Relaxed structures from a DFT study of Au on Al's site at the Sb core of the 30° Shockley partial in AlSb (F-43m)

They can include metastable forms and reference structures, such as a clean host or a free molecule. Learned potentials proposed many of the starting structures, and made any amorphous part.

Carriers that the clean core traps (288 Al and 288 Sb atoms, charge -2), relaxed in r2SCAN:
576
Lattice="23.3494 -21.4254 1.0394 22.1577 21.4254 -0.9375 0 0 17.4789" pbc="T T T"
Sb 13.613 10.244 -0.402
Al 16.153 11.128 -0.264
Al 31.303 11.184 -0.325
Sb 18.725 6.677 -0.214
Sb 26.315 6.679 -0.179
Al 21.253 7.562 -0.177
Al 28.829 7.576 -0.236
Sb 21.234 10.239 -0.19
Sb 28.8 10.25 -0.238
Al 23.76 11.132 -0.183
Sb 16.183 13.811 -0.234
Al 18.723 14.696 -0.154
Al 26.296 14.709 -0.174
Al 18.782 3.999 -0.141
Al 26.386 4.006 -0.12
Sb 23.772 13.808 -0.143
Sb 18.79 17.372 -0.06
Sb 26.343 17.383 -0.09
Al 24.008 0.438 0.033
Al 21.33 18.279 -0.031
Sb 13.902 -0.46 0.129
Al 16.407 0.441 0.052
Al 14.077 -3.123 0.289
Al 29.27 -3.117 0.251
Sb 31.913 -7.564 0.419
Sb 34.464 -3.911 0.415
Al 11.629 -6.642 0.507
Al 34.445 -6.616 0.522
Sb 11.57 -3.966 0.515
Sb 9.135 -7.584 0.651
Al 6.713 -3.14 0.781
Al 37.024 -3.066 0.911
Sb 6.915 -0.464 0.928
Al 4.417 0.452 1.029
Sb 44.871 -0.465 1.18
Al 42.382 0.448 1.24
Sb 4.631 3.128 1.319
Sb 37.189 -0.406 1.369
Al 7.197 4 1.393
Sb 7.246 6.686 1.492
Al 37.577 4.081 1.618
Sb 37.621 6.742 1.655
Al 9.798 7.539 1.692
Sb 12.401 3.037 1.826
Sb 35.069 3.262 1.809
Al 32.587 7.636 1.804
Sb 32.568 10.295 1.831
Al 12.344 11.168 1.758
Sb 14.9 6.66 1.867
Sb 30.095 6.688 1.938
Sb 17.427 10.238 1.934
Al 14.93 3.97 1.952
Al 30.158 4.012 2.003
Sb 22.528 6.674 2.015
Al 17.434 7.556 1.957
Al 25.048 7.564 2.007
Sb 25.019 10.238 1.998
Al 19.961 11.127 1.992
Al 27.538 11.134 1.957
Sb 19.983 13.806 2.032
Sb 27.536 13.803 1.999
Sb 32.739 -0.452 2.118
Sb 20.074 3.113 2.062
Sb 27.654 3.111 2.068
Al 22.594 3.999 2.077
Al 22.514 14.703 2.05
Sb 22.573 17.379 2.143
Al 25.104 18.291 2.117
Sb 17.724 -0.452 2.235
Sb 25.306 -0.458 2.215
Al 20.226 0.441 2.211
Al 27.813 0.438 2.178
Al 12.589 0.38 2.324
Sb 20.397 -18.297 2.398
Al 22.921 -17.394 2.362
Sb 22.994 -14.717 2.443
Al 22.991 -6.688 2.446
Sb 22.93 -4.015 2.37
Al 17.855 -3.123 2.385
Al 25.45 -3.129 2.377
Al 17.974 -13.803 2.505
Al 25.524 -13.825 2.455
Sb 17.979 -11.133 2.53
Sb 25.549 -11.147 2.483
Al 28.083 -10.266 2.53
Al 20.496 -10.247 2.483
Sb 20.473 -7.575 2.461
Sb 28.075 -7.586 2.499
Al 15.413 -6.689 2.533
Sb 15.354 -4.022 2.468
Sb 30.565 -4.013 2.478
Al 33.09 -3.077 2.53
Al 12.928 -10.246 2.647
Al 30.607 -6.691 2.579
Al 35.051 0.723 2.617
Sb 33.168 -11.184 2.686
Sb 12.902 -7.58 2.657
Sb 35.716 -7.558 2.74
Al 10.397 -3.099 2.807
Al 7.89 -6.715 2.865
Sb 7.91 -4.059 2.949
Al 38.265 -6.702 2.98
Sb 38.323 -4.023 3.072
Al 40.887 -3.146 3.172
Sb 3.119 -0.45 3.201
Al 8.129 0.441 3.17
Al 0.617 0.452 3.279
Sb 41.139 -0.476 3.405
Al 38.646 0.398 3.508
Sb 10.481 -0.579 3.576
Sb 8.453 3.1 3.593
Sb 38.8 3.099 3.751
Al 11.044 3.893 3.936
Sb 11.065 6.606 3.912
Al 36.363 7.63 3.851
Al 33.867 4.188 4.004
Sb 33.828 6.827 3.995
Al 13.598 7.54 4.025
Sb 13.61 10.241 3.969
Al 31.309 11.147 4.043
Al 28.832 7.573 4.129
Sb 28.798 10.241 4.13
Al 16.148 11.131 4.107
Sb 16.174 13.817 4.139
Sb 16.261 3.095 4.168
Sb 31.425 3.111 4.174
Al 18.782 3.998 4.227
Al 26.384 3.999 4.246
Sb 18.724 6.674 4.155
Sb 26.318 6.673 4.188
Al 21.252 7.561 4.193
Sb 21.231 10.236 4.178
Al 23.757 11.13 4.186
Sb 23.766 13.805 4.227
Al 18.716 14.699 4.219
Al 26.289 14.705 4.197
Al 31.52 0.415 4.327
Sb 23.874 3.108 4.27
Sb 18.776 17.376 4.32
Sb 26.331 17.379 4.285
Al 21.317 18.283 4.34
Sb 21.527 -0.453 4.397
Sb 29.023 -0.46 4.407
Al 16.495 0.428 4.436
Al 24.031 0.436 4.385
Sb 24.17 -18.293 4.538
Al 26.713 -17.398 4.549
Al 21.652 -3.124 4.541
Sb 14.013 -0.475 4.498
Al 19.144 -17.401 4.599
Sb 26.786 -14.716 4.639
Al 21.734 -13.825 4.635
Sb 24.262 -7.582 4.64
Al 19.203 -6.687 4.643
Sb 19.143 -4.016 4.567
Sb 26.733 -4.025 4.585
Al 29.257 -3.123 4.627
Sb 19.215 -14.721 4.672
Al 29.33 -13.836 4.71
Sb 21.754 -11.147 4.664
Sb 29.361 -11.148 4.73
Al 24.278 -10.258 4.664
Al 16.717 -10.247 4.722
Sb 16.692 -7.581 4.704
Al 26.79 -6.7 4.669
Al 14.107 -3.144 4.672
Sb 14.205 -11.138 4.806
Al 31.902 -10.259 4.847
Sb 31.916 -7.561 4.789
Sb 34.48 -3.909 4.78
Al 11.672 -6.764 4.901
Al 34.45 -6.616 4.889
Sb 11.642 -4.119 4.921
Sb 9.145 -7.62 5.022
Al 6.69 -3.126 5.157
Al 35.106 0.723 5.232
Al 37.062 -3.1 5.259
Sb 6.812 -0.443 5.329
Al 4.339 0.462 5.429
Sb 44.837 -0.458 5.551
Al 42.334 0.447 5.634
Sb 37.415 -0.472 5.717
Sb 4.614 3.134 5.699
Al 7.181 4.005 5.771
Sb 7.239 6.688 5.87
Al 37.602 4.085 5.95
Sb 37.627 6.745 6.012
Sb 35.112 3.239 6.132
Al 9.793 7.537 6.063
Al 12.342 11.167 6.127
Sb 12.386 3.011 6.186
Sb 14.893 6.643 6.234
Al 32.58 7.634 6.21
Sb 32.569 10.288 6.22
Al 14.927 3.949 6.315
Al 30.147 4.011 6.341
Sb 30.088 6.686 6.309
Al 17.429 7.546 6.324
Sb 17.423 10.229 6.3
Al 27.534 11.119 6.327
Sb 20.085 3.113 6.427
Sb 27.645 3.109 6.437
Al 22.602 4 6.446
Sb 22.53 6.673 6.383
Al 25.05 7.56 6.373
Sb 25.015 10.232 6.366
Al 19.958 11.119 6.36
Sb 19.979 13.797 6.399
Sb 27.523 13.787 6.368
Al 22.507 14.696 6.419
Sb 32.955 -0.391 6.472
Sb 22.56 17.371 6.509
Al 25.085 18.285 6.487
Sb 17.805 -0.462 6.605
Sb 25.276 -0.463 6.598
Al 20.287 0.444 6.581
Al 27.772 0.436 6.576
Al 22.911 -17.394 6.734
Sb 22.927 -4.018 6.74
Al 25.445 -3.133 6.748
Al 12.632 0.354 6.655
Sb 20.384 -18.297 6.771
Sb 22.989 -14.716 6.814
Al 25.521 -13.823 6.825
Sb 20.471 -7.576 6.831
Al 22.989 -6.69 6.816
Sb 15.395 -4.047 6.835
Sb 30.588 -3.99 6.843
Al 17.889 -3.134 6.756
Al 17.979 -13.802 6.869
Sb 17.98 -11.133 6.898
Sb 25.549 -11.143 6.853
Al 28.085 -10.26 6.906
Al 20.496 -10.248 6.852
Sb 28.082 -7.577 6.87
Al 15.438 -6.714 6.904
Al 30.617 -6.675 6.948
Al 33.12 -3.041 6.888
Al 12.95 -10.318 7.023
Sb 12.954 -7.674 7.033
Sb 33.166 -11.187 7.057
Sb 35.71 -7.557 7.112
Al 7.878 -6.748 7.224
Al 10.402 -3.295 7.162
Sb 7.874 -4.092 7.315
Al 38.257 -6.699 7.36
Sb 38.302 -4.017 7.467
Al 40.862 -3.134 7.551
Sb 3.064 -0.457 7.582
Al 0.587 0.458 7.645
Al 7.989 0.45 7.582
Sb 10.375 -0.683 7.766
Sb 41.046 -0.455 7.811
Al 38.544 0.479 7.959
Sb 8.457 3.089 7.967
Sb 38.778 3.155 8.135
Al 36.372 7.593 8.229
Al 11.06 3.888 8.309
Al 33.864 4.058 8.349
Sb 11.065 6.6 8.28
Sb 13.609 10.238 8.336
Sb 33.853 6.727 8.356
Al 13.6 7.538 8.391
Al 31.299 11.153 8.414
Sb 16.273 3.1 8.531
Sb 31.388 3.134 8.535
Sb 18.728 6.677 8.523
Al 28.827 7.562 8.503
Sb 21.23 10.237 8.549
Sb 28.795 10.232 8.501
Al 16.149 11.123 8.474
Sb 16.178 13.807 8.504
Al 31.601 0.472 8.616
Sb 23.877 3.108 8.643
Al 18.793 4.001 8.592
Al 26.387 4.002 8.619
Sb 26.313 6.673 8.56
Al 21.256 7.562 8.561
Al 23.756 11.127 8.556
Sb 23.76 13.802 8.597
Al 18.717 14.693 8.584
Al 26.282 14.699 8.566
Sb 29.093 -0.451 8.745
Sb 18.778 17.37 8.678
Sb 26.312 17.371 8.652
Al 21.314 18.278 8.708
Sb 14.088 -0.49 8.797
Sb 21.53 -0.455 8.79
Al 16.55 0.437 8.767
Al 24.026 0.436 8.775
Sb 24.162 -18.29 8.91
Al 26.704 -17.388 8.926
Sb 19.153 -4.023 8.949
Al 21.659 -3.127 8.918
Al 19.141 -17.391 8.976
Sb 19.21 -14.713 9.046
Sb 26.781 -14.71 9.012
Al 21.731 -13.82 9.007
Sb 21.752 -11.143 9.036
Al 24.278 -10.254 9.034
Sb 24.263 -7.577 9.01
Al 19.208 -6.694 9.02
Al 26.793 -6.693 9.039
Sb 26.739 -4.016 8.954
Al 14.139 -3.165 9.022
Al 29.267 -3.118 8.991
Al 29.328 -13.842 9.091
Sb 29.36 -11.153 9.104
Al 16.717 -10.262 9.098
Sb 16.699 -7.594 9.085
Sb 14.211 -11.175 9.197
Al 31.9 -10.261 9.217
Sb 31.911 -7.563 9.16
Al 11.694 -6.861 9.239
Sb 11.709 -4.237 9.246
Sb 34.463 -3.909 9.155
Al 34.444 -6.615 9.262
Sb 9.14 -7.62 9.389
Al 6.667 -3.134 9.526
Al 37.025 -3.064 9.65
Sb 6.724 -0.45 9.741
Al 4.265 0.471 9.803
Sb 44.841 -0.465 9.914
Al 42.36 0.45 9.976
Sb 37.194 -0.404 10.107
Sb 4.609 3.135 10.07
Al 7.194 3.973 10.163
Sb 7.243 6.665 10.246
Al 37.577 4.082 10.363
Sb 37.62 6.743 10.409
Al 9.794 7.529 10.435
Al 32.586 7.624 10.545
Al 12.342 11.164 10.496
Sb 12.439 3.052 10.556
Sb 35.069 3.262 10.551
Sb 14.909 6.67 10.601
Sb 32.571 10.28 10.572
Al 14.963 3.986 10.682
Al 30.157 4.006 10.745
Sb 30.094 6.681 10.68
Al 17.443 7.561 10.694
Al 25.049 7.562 10.746
Sb 17.428 10.241 10.672
Sb 25.017 10.235 10.737
Al 19.961 11.127 10.731
Al 27.536 11.126 10.694
Sb 27.531 13.794 10.733
Sb 10.434 -0.688 10.76
Sb 20.082 3.114 10.799
Sb 27.652 3.109 10.809
Al 22.599 4.001 10.815
Sb 22.53 6.674 10.753
Sb 19.976 13.804 10.771
Al 22.505 14.698 10.791
Sb 32.74 -0.451 10.859
Al 27.812 0.437 10.924
Sb 22.552 17.373 10.882
Al 25.076 18.283 10.858
Sb 17.777 -0.458 10.984
Sb 25.304 -0.458 10.966
Al 12.832 0.413 10.956
Al 20.264 0.445 10.96
Sb 20.387 -18.296 11.139
Al 22.909 -17.389 11.105
Sb 22.931 -4.015 11.117
Al 17.888 -3.129 11.127
Al 25.451 -3.129 11.121
Sb 22.987 -14.712 11.184
Al 17.973 -13.804 11.249
Al 25.517 -13.821 11.198
Sb 25.545 -11.143 11.224
Al 20.495 -10.248 11.227
Sb 20.473 -7.575 11.21
Sb 28.072 -7.584 11.241
Al 22.991 -6.688 11.19
Sb 15.395 -4.041 11.21
Sb 30.563 -4.011 11.218
Sb 17.978 -11.134 11.279
Al 28.08 -10.264 11.276
Al 15.434 -6.711 11.274
Al 30.605 -6.69 11.32
Al 33.089 -3.076 11.271
Sb 33.166 -11.192 11.425
Al 12.95 -10.314 11.402
Sb 12.949 -7.668 11.421
Al 10.429 -3.292 11.387
Al 35.055 0.722 11.358
Sb 35.714 -7.56 11.478
Al 7.886 -6.732 11.594
Al 38.263 -6.704 11.719
Sb 7.895 -4.073 11.67
Sb 38.32 -4.024 11.811
Al 40.884 -3.146 11.915
Al 8.191 0.377 11.888
Sb 3.02 -0.459 11.962
Al 0.546 0.459 12.03
Sb 41.139 -0.476 12.152
Al 38.645 0.397 12.253
Sb 8.515 3.039 12.333
Sb 38.798 3.097 12.496
Sb 11.076 6.601 12.648
Al 36.364 7.632 12.613
Al 11.091 3.888 12.688
Al 33.868 4.188 12.747
Sb 33.828 6.828 12.74
Sb 13.612 10.245 12.706
Al 13.607 7.545 12.762
Al 16.151 11.134 12.846
Al 31.311 11.15 12.778
Sb 16.27 3.11 12.906
Sb 31.426 3.112 12.917
Sb 18.729 6.679 12.894
Sb 26.318 6.674 12.929
Al 21.256 7.563 12.932
Al 28.832 7.574 12.869
Sb 21.234 10.238 12.918
Sb 28.799 10.243 12.869
Al 23.759 11.13 12.926
Sb 16.174 13.819 12.879
Al 26.288 14.704 12.932
Sb 23.872 3.109 13.013
Al 18.792 4.003 12.964
Al 26.382 4 12.987
Sb 23.767 13.804 12.964
Al 18.716 14.699 12.961
Sb 26.331 17.376 13.01
Al 16.489 0.441 13.137
Al 24.025 0.437 13.139
Al 31.522 0.416 13.069
Sb 18.774 17.376 13.063
Al 21.314 18.282 13.087
Sb 14.011 -0.469 13.206
Sb 21.517 -0.45 13.165
Sb 29.024 -0.459 13.15
Sb 24.156 -18.289 13.28
Al 19.14 -17.4 13.343
Al 26.701 -17.389 13.299
Sb 19.142 -4.012 13.327
Sb 26.733 -4.023 13.328
Al 21.652 -3.122 13.29
Sb 19.213 -14.72 13.417
Sb 26.78 -14.711 13.381
Al 21.732 -13.824 13.379
Sb 21.752 -11.146 13.408
Al 24.277 -10.257 13.407
Sb 24.262 -7.581 13.383
Al 19.202 -6.684 13.394
Al 26.789 -6.697 13.411
Al 14.115 -3.143 13.378
Al 29.257 -3.122 13.369
Al 29.329 -13.844 13.459
Sb 29.361 -11.155 13.471
Al 16.716 -10.243 13.473
Sb 16.69 -7.575 13.464
Sb 31.916 -7.564 13.528
Sb 34.48 -3.91 13.52
Sb 14.205 -11.136 13.59
Al 31.902 -10.263 13.586
Al 11.673 -6.758 13.591
Al 34.449 -6.618 13.628
Sb 11.652 -4.111 13.593
Sb 9.148 -7.616 13.753
Al 6.687 -3.122 13.889
Al 37.062 -3.102 14.001
Sb 6.791 -0.442 14.041
Al 35.109 0.722 13.974
Al 4.318 0.463 14.124
Sb 44.824 -0.461 14.32
Al 42.325 0.445 14.389
Sb 4.625 3.129 14.427
Sb 37.417 -0.475 14.461
Al 7.213 3.957 14.511
Sb 7.251 6.655 14.601
Al 37.602 4.084 14.697
Sb 37.629 6.744 14.767
Al 9.798 7.53 14.799
Sb 10.291 -0.601 14.95
Sb 12.435 3.049 14.938
Sb 35.112 3.238 14.874
Al 12.343 11.165 14.867
Sb 14.909 6.673 14.973
Sb 30.09 6.694 15.05
Al 32.581 7.648 14.952
Sb 17.432 10.242 15.04
Sb 32.567 10.305 14.962
Al 14.95 3.989 15.057
Al 30.148 4.018 15.082
Sb 22.529 6.674 15.124
Al 17.442 7.562 15.064
Al 25.05 7.563 15.114
Sb 25.019 10.237 15.106
Al 19.965 11.127 15.1
Al 27.538 11.131 15.064
Sb 19.987 13.804 15.139
Sb 27.534 13.8 15.101
Sb 32.958 -0.392 15.213
Sb 20.076 3.115 15.172
Sb 27.645 3.113 15.178
Al 22.596 3.999 15.188
Al 22.517 14.701 15.159
Sb 22.577 17.376 15.248
Al 25.107 18.287 15.223
Sb 25.276 -0.461 15.345
Al 20.227 0.444 15.331
Al 27.772 0.44 15.318
Sb 17.719 -0.445 15.366
Al 12.668 0.386 15.356
Sb 20.381 -18.299 15.513
Al 22.908 -17.394 15.478
Sb 22.926 -4.016 15.487
Al 17.86 -3.117 15.5
Al 25.444 -3.13 15.492
Sb 22.988 -14.716 15.556
Al 17.979 -13.799 15.614
Al 25.519 -13.822 15.569
Sb 17.979 -11.13 15.646
Sb 25.55 -11.143 15.593
Al 28.085 -10.257 15.642
Al 20.496 -10.246 15.596
Sb 20.47 -7.574 15.578
Sb 28.084 -7.575 15.608
Al 15.413 -6.683 15.648
Al 22.989 -6.689 15.56
Sb 15.358 -4.013 15.585
Sb 30.59 -3.991 15.583
Al 33.121 -3.042 15.628
Al 30.619 -6.675 15.686
Sb 33.167 -11.192 15.793
Al 12.929 -10.242 15.781
Sb 12.904 -7.576 15.801
Al 10.384 -3.104 15.75
Sb 35.711 -7.559 15.851
Al 7.888 -6.721 15.955
Sb 7.906 -4.068 16.03
Al 38.258 -6.7 16.101
Sb 38.304 -4.018 16.209
Al 8.217 0.407 16.223
Al 40.865 -3.136 16.296
Sb 3.114 -0.456 16.324
Al 0.624 0.453 16.393
Sb 41.047 -0.458 16.565
Al 38.545 0.475 16.705
Sb 8.494 3.067 16.71
Sb 38.782 3.149 16.877
Sb 11.073 6.612 17.019
Al 36.364 7.619 16.968
Al 11.072 3.902 17.051
Al 33.865 4.064 17.088
Sb 33.852 6.735 17.095
Al 13.605 7.546 17.133
Sb 16.255 3.11 17.28
Sb 31.389 3.138 17.274
Al 31.604 0.475 17.354
Sb 23.874 3.11 17.384
Sb 21.504 -0.453 17.525
Sb 29.098 -0.45 17.482
Sb 24.174 -18.292 17.644
Al 19.143 -17.393 17.717
Al 26.717 -17.396 17.658
Sb 26.788 -14.716 17.748
Al 21.734 -13.822 17.748
Sb 24.267 -7.578 17.749
Sb 19.132 -4.014 17.688
Sb 26.742 -4.016 17.692
Al 21.643 -3.124 17.657
Sb 19.214 -14.715 17.786
Al 29.335 -13.843 17.813
Sb 29.363 -11.154 17.835
Sb 21.756 -11.145 17.775
Al 24.281 -10.255 17.774
Al 16.71 -10.246 17.837
Sb 16.682 -7.576 17.823
Al 19.195 -6.686 17.759
Al 26.795 -6.693 17.777
Sb 14.196 -11.14 17.937
Al 31.902 -10.262 17.953
